First-principles data

* alpha-quartz O2Si (P3_221, trigonal), B_Si–N_O center, charge -1, spin 1/2, about C1 symmetry, nucleus: O with 2 Si at 1.60 to 1.63 Å, 2.73 Å from the atom with the most spin, the lower in isotropic coupling's size of 2 such: HSE06 principal component of A(¹⁷O) with the smallest absolute value -2.51 MHz, ¹⁷O principal hyperfine coupling constant (middle by magnitude) -2.98 MHz, ¹⁷O principal hyperfine coupling constant (largest in magnitude) -5.98 MHz, A_iso^core(¹⁷O) 0.52 MHz